[PBEsol+DMFT] Ni2In-type CoMnGe, uniaxial strain ε = +3% along [11-20]: largest long-lived d-shell local moment in the paramagnetic state = 3.169 μB, max. instantaneous d moment = 3.405 μB
[PBEsol+DMFT] Mo, uniaxial strain ε = -3% along [001]: largest long-lived d-shell local moment in the paramagnetic state = 0.030 μB, max. instantaneous d moment = 1.745 μB, m*/m_band = 1.101
[PBEsol+DMFT] chromium aluminum boride Cr8Al3B (#89): largest long-lived d-shell local moment in the paramagnetic state = 0.347 μB, max. instantaneous d moment = 2.048 μB, m*/m_band = 1.389
[PBEsol+DMFT] manganese telluride MnTe (#36), (100) plane strained biaxially by +1.2%: largest long-lived d-shell local moment in the paramagnetic state = 4.761 μB, max. instantaneous d moment = 4.786 μB
[PBEsol+DMFT] intermetallic YZn3Ru2 (#65): largest long-lived d-shell local moment in the paramagnetic state = 0.168 μB, max. instantaneous d moment = 1.458 μB, m*/m_band = 1.167
[PBEsol+DMFT] CoK2F2Br2 (#12), (001) plane strained biaxially by +1%: largest long-lived d-shell local moment in the paramagnetic state = 2.952 μB, max. instantaneous d moment = 2.965 μB
[PBEsol+DMFT] lithium niobate-type TiMgO3, uniaxial strain ε = -1.5% along [0001]: largest long-lived d-shell local moment in the paramagnetic state = 0.000 μB, max. instantaneous d moment = 1.168 μB
[PBEsol+DMFT] A15 Cr3Si, (001) plane strained biaxially by -1.2%: largest long-lived d-shell local moment in the paramagnetic state = 0.156 μB, max. instantaneous d moment = 1.910 μB, m*/m_band = 1.231
[PBEsol+DMFT] intermetallic Ca2NiAuIn4 (#38): largest long-lived d-shell local moment in the paramagnetic state = 0.048 μB, max. instantaneous d moment = 0.946 μB, m*/m_band = 1.067
[PBEsol+DMFT] HfTiP (P4/nmm): largest long-lived d-shell local moment in the paramagnetic state = 0.180 μB, max. instantaneous d moment = 1.637 μB, m*/m_band = 1.162
[PBEsol+DMFT] nickel gallium phosphide NiGaP (#216): largest long-lived d-shell local moment in the paramagnetic state = 0.025 μB, max. instantaneous d moment = 0.980 μB, m*/m_band = 1.112
[PBEsol+DMFT] TiNbGe2Si2 (C2): largest long-lived d-shell local moment in the paramagnetic state = 0.098 μB, max. instantaneous d moment = 1.719 μB, m*/m_band = 1.082
[PBEsol+DMFT] 3R-MoTe2 (R3m), -1.5% biaxial strain in the (0001) plane: largest long-lived d-shell local moment in the paramagnetic state = 0.000 μB, max. instantaneous d moment = 1.779 μB
[PBEsol+DMFT] CoTeO (#129): largest long-lived d-shell local moment in the paramagnetic state = 2.811 μB, max. instantaneous d moment = 2.858 μB
[PBEsol+DMFT] barium ruthenium iron sulfide BaRuFeS6 (#187): largest long-lived d-shell local moment in the paramagnetic state = 0.336 μB, max. instantaneous d moment = 1.744 μB, m*/m_band = 1.205
[PBEsol+DMFT] CdI2-type VI2 (#164): largest long-lived d-shell local moment in the paramagnetic state = 3.022 μB, max. instantaneous d moment = 3.115 μB